First-principles data

The (110) surface of FeCoSn4 (space group I422) (ending in half a plane of Sn over Sn and FeCo) was studied in r²SCAN, where its tensile surface stress τ averaged over in-plane directions equals 2.7 N/m.

Within r²SCAN, Nb7Ru6B8(11-20) (space group P6/m) (Nb (out of NbB) termination above Nb, B (out of NbB) and Ru) is found to have a tensile surface stress τ averaged over in-plane directions of 1.7 N/m.

Within r²SCAN, YbZnIn(0001) (space group P63/mmc) (half a layer of Yb termination above ZnIn) is found to have a tensile surface stress τ averaged over in-plane directions of 0.0 N/m.

ScPd2Zn2(110) (space group C2/m) (half a layer of Sc termination above Zn) was studied in r²SCAN, where its tensile surface stress τ averaged over in-plane directions equals 1.3 N/m.

Ca3GeN3(01-12) (space group R-3) (Ca termination above N) was studied in r²SCAN, where its tensile surface stress τ averaged over in-plane directions equals 0.0 N/m.

CuIn2PSe2(100) (space group I-4m2) (CuIn2PSe2 termination above CuIn2PSe2) was studied in r2SCAN+rVV10, where its tensile surface stress τ averaged over in-plane directions equals 0.5 N/m.

Within r²SCAN, Heusler YPd2In(100) (half a layer of Pd termination above YIn) is found to have a tensile surface stress τ averaged over in-plane directions of 0.9 N/m.

The (011) surface of Y2Se2S (space group Immm) (ending in Se over Y) was studied in r2SCAN+rVV10, where its tensile surface stress τ averaged over in-plane directions equals 0.2 N/m.

BaMg2Sn2(106) (space group P4/nmm) (Mg3Sn termination above MgSn3) was studied in r²SCAN, where its tensile surface stress τ averaged over in-plane directions equals 0.7 N/m.

Within r²SCAN, Zr8Pd3Zn(100) (space group P4/mmm) (half a layer of Zr4Pd2 termination above Zr4PdZn) is found to have a tensile surface stress τ averaged over in-plane directions of 2.3 N/m.

Within r²SCAN, Sm2BiO2(103) (space group I4/mmm) (O termination above Sm2Bi) is found to have a tensile surface stress τ averaged over in-plane directions of 1.7 N/m.

Within r²SCAN, the (10-10) surface of Er (space group P63/mmc) (ending in Er over Er) is found to have a tensile surface stress τ averaged over in-plane directions of 0.7 N/m.

Within r²SCAN, the (010) surface of Rb3Au7 (space group Cmmm) (ending in half a plane of Au over Rb) is found to have a tensile surface stress τ averaged over in-plane directions of 0.7 N/m.

GeSe2(110) (space group Ibam) (Se termination above Se and 2 Ge) was studied in r2SCAN+rVV10, where its tensile surface stress τ averaged over in-plane directions equals -0.1 N/m.

Within r²SCAN, RhSn2(311) (space group Cmce) (Sn termination above 2 Sn) is found to have a tensile surface stress τ averaged over in-plane directions of 1.3 N/m.

Within r²SCAN, Y2Au2In(201) (space group P4/mbm) (Au termination above Y) is found to have a tensile surface stress τ averaged over in-plane directions of 0.8 N/m.